Computed values

AlN, H–vacancy complex (H_i–V_Al), charge 0, spin 1, about Cs symmetry, nucleus: Al with 4 N at 1.83 to 1.92 Å, 3.15 Å from the atom with the most spin, mean of 2 alike; hybrid DFT (HSE06); quadrupole coupling eQVzz/h of ²⁷Al -6.16 MHz; field-gradient asymmetry η 0.47; net spin on the atom (in its Voronoi cell) -0.003 electrons; net s spin on the atom (in its PAW sphere) -0.001 electrons; net p spin on the atom (in its PAW sphere) -0.001 electrons; net d spin on the atom (in its PAW sphere) 0.001 electrons
sapphire (Al2O3), vacancy–Cl complex (V_O–Cl_O), charge 0, spin 1/2, about C1 symmetry, nucleus: Al with 5 O at 1.82 to 2.06 Å, 2.56 Å from the atom with the most spin; DD-PBE0 on HSE06 geometries; quadrupole coupling eQVzz/h of ²⁷Al -9.87 MHz; net spin on the atom (in its Voronoi cell) 0.213 electrons